Computed values

Task: estimate the r2SCAN+rVV10 result for ZrN(100) (Fm-3m)/Zn3Mo2O9(10-2) (P2_1/m).
Answer: closest atomic contact across the interface 2.01 angstrom and interface dipole Δ -2.49 eV